r2SCAN+rVV10 gives a (213̄4)-oriented InGeTe₂ surface in R3̄m, rhombohedral a workfunction of 4.4 eV.

r2SCAN gives the (101) surface of ZrNb5C5 in C2/m a workfunction of 3.7 eV.

r2SCAN gives the (112) surface of Pd-Cu-Sn compound Pd₂CuSn in P4/mmm, tetragonal a workfunction of 4.5 eV.

r2SCAN+rVV10 predicts that the (110) surface of bismuth indium telluride (BiIn₄Te₃) in Pm3̄m, cubic has a workfunction of 4.4 eV.

r2SCAN gives the (101) surface of Ta5W2Mo2B2 in Cmmm a workfunction of 4.6 eV.

r2SCAN+rVV10 predicts that the (0001) surface of Cs-Au compound CsAu₄ in P6̄m2, hexagonal has a workfunction of 1.6 eV.

Experiment gives ReO3 (Pm-3m) a work function of 6.75 eV (polycrystalline thin film). r2SCAN gives a (111)-oriented cubic rhenium trioxide surface in Pm3̄m, cubic a workfunction of 6.1 eV.

r2SCAN gives the (112̄0) surface of Au-Be compound AuBe₂ in P6₃/mmc, hexagonal a workfunction of 4.7 eV.

r2SCAN predicts that the (21-30) surface of BaPd5 in P6/mmm has a workfunction of 3.6 eV.

r2SCAN+rVV10 predicts that a (111)-oriented SbBr₄ surface in Fd3̄m, cubic has a workfunction of 5.8 eV.

r2SCAN predicts that the (10-10) surface of Mg2SbN in P63/mmc has a workfunction of 3.9 eV.

r2SCAN predicts that a (201̄)-oriented CaSr₂Ge₂N₂ surface in P2₁/m, monoclinic has a workfunction of 2.9 eV.

r2SCAN+rVV10 predicts that the (0001) surface of yttrium indium telluride (Y₂InTe₄) in R3̄m, rhombohedral has a workfunction of 6.0 eV.

PBEsol gives a (211)-oriented Sn₃Ba₄SbO₁₂ surface in Im3̄m, cubic a workfunction of 4.8 eV.

r2SCAN predicts that the (0001) surface of iridium bismuth sulfide (Ir₆Bi₅S₂) in R3̄m, rhombohedral has a workfunction of 4.1 eV.

r2SCAN gives the (010) surface of TlBaCu4Se4 in Cmmm a workfunction of 2.6 eV.

r2SCAN predicts that a (011̄2)-oriented divanadium carbide surface in P3̄m1, trigonal has a workfunction of 4.0 eV.

r2SCAN gives a (101̄0)-oriented MAX-phase GaTa₂C surface a workfunction of 4.0 eV.

r2SCAN predicts that a (101̄1)-oriented AlB2-type calcium disilicide surface has a workfunction of 3.9 eV.

r2SCAN predicts that the (221) surface of Li-Ga-Al compound LiGa₂Al in P4/mmm, tetragonal has a workfunction of 4.0 eV.

r2SCAN predicts that a (100)-oriented Si₁₆BC₁₄N surface in Pmm2, orthorhombic has a workfunction of 5.0 eV.

r2SCAN+rVV10 gives the (10-10) surface of TlMo3Te3 in P63/m a workfunction of 3.8 eV.

r2SCAN gives the (202̄1) surface of Ca-Pd compound CaPd₅ in P6/mmm, hexagonal a workfunction of 4.2 eV.

r2SCAN gives the (010) surface of TaMo in Imma a workfunction of 4.6 eV.